N12-SX predicts that the (0001) surface of Sr3CoC3N3 [P63/m] (5.3 Å film) has an electron affinity of 1.4 eV.
DFT (LDA) predicts that a (010) slab of SrZn₂F₆ [C2/m] (6.0 Å film) has an electron affinity of 2.5 eV.
DFT (r2SCAN) gives the (100) surface of TiMoVO6 [P42nm] (7.0 Å film) an electron affinity of 5.6 eV.
DFT (PBEsol) predicts that a (101) slab of AuGaSe₂ [P4₂/m] (8.8 Å film) has an electron affinity of 4.0 eV.
DFT (PBEsol) predicts that a (110) slab of Ba₂MgSO₆ [Fm3̄m] (8.2 Å film) has an electron affinity of 3.9 eV.
HISS gives a (001) slab of Ra₂ZrO₄ [I4/mmm] (13.8 Å film) an electron affinity of 0.6 eV.
DFT (r2SCAN) gives a (110) slab of Ag₂HgGeS₂Se₂ [Fmm2] (14.4 Å film) an electron affinity of 5.4 eV.
DFT (PBEsol) predicts that the (100) surface of Cs2SrSn2S4 [C2/m] (7.9 Å film) has an electron affinity of 3.0 eV.
DFT (LDA) gives the (11-20) surface of CdZn2S2Se [R3m] (3.9 Å film) an electron affinity of 3.8 eV.
HISS predicts that a (110) slab of MgO₂ [Pa3̄] (6.8 Å film) has an electron affinity of 1.8 eV.
SCAN+rVV10 predicts that a (110) slab of CsPSSe₂ [Immm] (22.7 Å film) has an electron affinity of 3.3 eV.
hybrid DFT (HSE06) predicts that the (100) surface of CdHg2ZnS4 [I-42m] (8.6 Å film) has an electron affinity of 5.0 eV.